Computed values

r2SCAN+rVV10 run on single Au atom on unsupported 1H-phase WSe₂ monolayer with a W vacancy and three of the Se atoms bonded to it also missing, cut from the upper face, adsorption minimum, atom coming from beneath the sheet (remark: this method missed its lab check) finished: z − z_mid, with z_mid the mid-plane of the sheet = -1.99 Å
r2SCAN+rVV10 run on one Fe atom on free-standing monolayer 1H-MoSe2 with O in place of one Se of the upper face, where it lands from below (remark: this method missed its lab check) finished: z − z_mid, with z_mid the mid-plane of the sheet = -2.60 Å
r2SCAN+rVV10 run on one Ir atom on a free-standing h-BN sheet, one layer thick, with a 21.8° grain boundary built from 5-7 dislocation cores with N-N bonds, adsorption minimum, atom coming from beneath the sheet (remark: this method missed its lab check) finished: z − z_mid, with z_mid the mid-plane of the sheet = -2.08 Å
r2SCAN+rVV10 run on one Ru atom on free-standing monolayer GaS with one S vacancy in the upper face, at its deepest site finished: z − z_mid, with z_mid the mid-plane of the sheet = 0.08 Å, net atomic charge of Ru from Bader analysis = -0.73 e, atomic moment of ruthenium by Hirshfeld analysis = 0.00 μ_B, net spin magnetization = 0 μ_B, minimum Ru–Ga separation = 2.37 Å, minimum Ru–S separation = 2.51 Å
r2SCAN+rVV10 run on single Co atom on unsupported 1H-phase WSe₂ monolayer with a W vacancy and three of the Se atoms bonded to it also missing, cut from the upper face, adsorption minimum, atom coming from beneath the sheet (remark: this method missed its lab check) finished: z − z_mid, with z_mid the mid-plane of the sheet = -0.56 Å
r2SCAN+rVV10 run on single Ga atom on unsupported 1H-phase WS₂ monolayer with a W vacancy and three of the S atoms bonded to it also missing, cut from the upper face, at the global minimum of the potential energy surface finished: z − z_mid, with z_mid the mid-plane of the sheet = 0.14 Å, net atomic charge of Ga from Bader analysis = 0.67 e, atomic moment of gallium by Hirshfeld analysis = 0.04 μ_B, net spin magnetization = 1 μ_B, minimum Ga–S separation = 2.32 Å, minimum Ga–W separation = 2.65 Å
r2SCAN+rVV10 run on lone platinum adatom on suspended monolayer 1H-MoTe₂ with one oxygen dopant replacing an Te atom of the upper face, adatom arriving from the upper side, at its relaxed position (remark: this method missed its lab check) finished: z − z_mid, with z_mid the mid-plane of the sheet = 1.62 Å
rev-vdW-DF2 run on lone indium adatom on suspended monolayer 1H-TaS₂ with one oxygen dopant replacing an S atom of the upper face, adatom arriving from the upper side, at its relaxed position (remark: the same calculation in r2SCAN+rVV10 missed its lab check) finished: z − z_mid, with z_mid the mid-plane of the sheet = 3.35 Å
r2SCAN+rVV10 run on lone tantalum atom on a free-standing one-layer 1H-WSe₂ membrane with one missing Se atom in the top face, adatom arriving from the upper side, at its relaxed position (remark: this method missed its lab check) finished: z − z_mid, with z_mid the mid-plane of the sheet = 1.90 Å
r2SCAN+rVV10 run on one Ir atom on unsupported 1T-PtSe₂ monolayer with one missing Pt atom, adatom arriving from the upper side, at its relaxed position (remark: this method missed its lab check) finished: z − z_mid, with z_mid the mid-plane of the sheet = 1.60 Å
r2SCAN+rVV10 run on single Sb atom on unsupported 1H-phase MoS₂ monolayer with a Mo vacancy and three of the S atoms bonded to it also missing, cut from the upper face, transition-state structure for through-plane migration across the sheet finished: z − z_mid, with z_mid the mid-plane of the sheet = -1.21 Å, net atomic charge of Sb from Bader analysis = 0.73 e, atomic moment of antimony by Hirshfeld analysis = 0.06 μ_B, net spin magnetization = 1 μ_B, minimum Sb–S separation = 2.46 Å, minimum Sb–Mo separation = 2.63 Å
r2SCAN+rVV10 run on single Cu atom on freestanding 1T-HfS₂ monolayer with one S vacancy in the top S layer, adatom arriving from the upper side, at its relaxed position (remark: this method missed its lab check) finished: z − z_mid, with z_mid the mid-plane of the sheet = 1.57 Å
r2SCAN+rVV10 run on single Fe atom on freestanding 1T-HfS₂ monolayer with one S vacancy in the top S layer, adatom arriving from the upper side, at its relaxed position (remark: this method missed its lab check) finished: z − z_mid, with z_mid the mid-plane of the sheet = 1.84 Å
r2SCAN+rVV10 run on one Ru atom on substrate-free monolayer 1H-WSe₂ with one vacant W site, transition-state structure for through-plane migration across the sheet (remark: the saddle is unconfirmed) finished: z − z_mid, with z_mid the mid-plane of the sheet = 2.24 Å, net atomic charge of Ru from Bader analysis = 0.36 e, atomic moment of ruthenium by Hirshfeld analysis = 1.26 μ_B, net spin magnetization = 2 μ_B, minimum Ru–Se separation = 2.29 Å, deformation energy of the sheet = 0.72 eV
rev-vdW-DF2 run on lone chromium atom on a free-standing one-layer 1H-NbS₂ membrane with one missing S atom in the top face, transition-state structure for through-plane migration across the sheet finished: z − z_mid, with z_mid the mid-plane of the sheet = -0.55 Å, net atomic charge of Cr from Bader analysis = 0.82 e, atomic moment of chromium by Hirshfeld analysis = 0.85 μ_B, net spin magnetization = 0.95 μ_B, minimum Cr–S separation = 2.19 Å, minimum Cr–Nb separation = 2.60 Å
r2SCAN+rVV10 run on one Ir atom on free-standing monolayer 1T-PtS2 with one S vacancy in the upper face, where it lands from below (remark: this method missed its lab check) finished: z − z_mid, with z_mid the mid-plane of the sheet = -2.10 Å